Computed values

Crystal	Space group	Theory	Theoretical density [g cm⁻³]	Nearest-neighbor distance averaged over all atoms [Å]	Lattice parameter along the a axis [Å]	c-axis lattice parameter [Å]	Average Mo-site bond length (12 nearest neighbors) [Å]
NiMo	P4/mmm	PBEsol	10.09	2.606	2.606	3.750	2.621